{"formula": "L12 Pt3In", "sg": "Pm-3m", "xc": "r2SCAN+SOC", "remark": "doubtful: it includes the strain energy of another functional's geometry", "E_f [eV per atom]": -0.40}
{"formula": "W2ReS3Se3", "sg": "Cm", "case": "2D sheet, 1 monolayer", "xc": "rVV10", "E_f [eV per atom]": -0.41}
{"formula": "NbPtCu", "sg": "P-6m2", "xc": "BEEF-vdW", "remark": "doubtful: it includes the strain energy of another functional's geometry", "E_f [eV per atom]": -0.34}
{"formula": "MgHf12In3", "sg": "P4/mmm", "xc": "r2SCAN+SOC", "remark": "doubtful: it includes the strain energy of another functional's geometry", "E_f [eV per atom]": -0.11}
{"formula": "YHfCoAs2", "sg": "P6_3mc", "xc": "r2SCAN+rVV10", "remark": "doubtful: it includes the strain energy of another functional's geometry", "E_f [eV per atom]": -1.21}
{"formula": "Ni3PtO8", "sg": "P-3m1", "xc": "r²SCAN", "remark": "doubtful: it includes the strain energy of another functional's geometry", "E_f [eV per atom]": -0.79}
{"formula": "Ni3Se4O10Cl2", "sg": "C2/m", "xc": "r²SCAN", "remark": "not the ground state", "E_f [eV per atom]": -0.93}
{"formula": "In10Sn4Bi", "sg": "I4/m", "xc": "vdW-DF3-opt2", "remark": "doubtful: it includes the strain energy of another functional's geometry", "E_f [eV per atom]": 0.07}
{"formula": "In3P2As", "sg": "Pm", "xc": "mBEEF", "remark": "doubtful: it includes the strain energy of another functional's geometry", "E_f [eV per atom]": -0.31}
{"formula": "IrN2", "sg": "P2_1/c", "xc": "r²SCAN", "E_f [eV per atom]": 0.29}
{"formula": "LaHBr2", "sg": "P6_3/mmc", "xc": "r2SCAN+rVV10", "remark": "doubtful: it includes the strain energy of another functional's geometry", "E_f [eV per atom]": -2.00}
{"formula": "LaAgCu", "sg": "C2/m", "xc": "WC", "remark": "doubtful: it includes the strain energy of another functional's geometry", "E_f [eV per atom]": -0.19}
{"formula": "AuCuF6", "sg": "P21/c", "xc": "OFR2", "remark": "doubtful: it includes the strain energy of another functional's geometry", "E_f [eV per atom]": -1.17}
{"formula": "SrLa5Ag6", "sg": "Cmmm", "xc": "HSE", "remark": "doubtful: it includes the strain energy of another functional's geometry", "E_f [eV per atom]": -0.26}
{"formula": "Ca2GaAl2", "sg": "C2/m", "xc": "r²SCAN", "E_f [eV per atom]": -0.39}
{"formula": "Hf3Ru3Ge2Si", "sg": "P-62m", "xc": "r2SCAN+SOC", "E_f [eV per atom]": -0.90}
{"formula": "ScNb2Rh9", "sg": "P4/mmm", "xc": "HSE", "E_f [eV per atom]": -0.74}
{"formula": "Hf4NbMoC4N2", "sg": "C2", "xc": "AM05", "remark": "doubtful: it includes the strain energy of another functional's geometry", "E_f [eV per atom]": -0.97}
{"formula": "Lu2CAt2", "sg": "P-3m1", "xc": "r2SCAN+D3(BJ)", "E_f [eV per atom]": -1.14}
{"formula": "ordered Cs0.5Rb0.5AgS3", "sg": "C2", "xc": "HSE", "E_f [eV per atom]": -0.48}
{"formula": "beta-ZrSi", "xc": "r²SCAN", "E_f [eV per atom]": -0.99, "expt.": "ZrSi (phase not stated): formation enthalpy -149.5 kJ/mol"}
{"formula": "ordered W0.4Mo0.6SSe", "sg": "Cm", "xc": "vdW-DF2", "remark": "doubtful: it includes the strain energy of another functional's geometry", "E_f [eV per atom]": -0.62}
{"formula": "Mg3PdAu", "sg": "Cmcm", "xc": "TM", "remark": "doubtful: it includes the strain energy of another functional's geometry", "E_f [eV per atom]": -0.47}
{"formula": "In4Al2P2SbAs3", "sg": "Pm", "xc": "PET-OMAD-S (machine-learned potential)", "E_f [eV per atom]": -0.22}